compound	space group	theory	result
Na6AuAgO4	Cmmm	DFT-PBE	density 3.767 g/cm³; mean distance to the nearest neighbour 2.173 Å; lattice constant a 13.86 Å; lattice constant b 13.94 Å; lattice constant c 4.625 Å; mean distance from Ag to its 2 nearest neighbours 2.032 Å
cubic Nb₆PbSi	Pm3̄	DFT-PBEsol	density 9.430 g/cm³; mean distance to the nearest neighbour 2.587 Å; lattice constant a 5.187 Å; mean distance from Si to its 12 nearest neighbours 2.875 Å; mean distance from Pb to its 12 nearest neighbours 2.925 Å